First-principles data

Compound & Space group & System & Theory & Surface energy [J/m²] \\
\hline
InO3Sc & C2/m, #12 & (100) facet, film thickness 11.5 Å & MACE-MPA-0 (machine-learned potential) & 0.9 \\
delta-titanium mononitride & - & (110) facet, film thickness 7.4 Å & PET-OMat-S (machine-learned potential) & 2.7 \\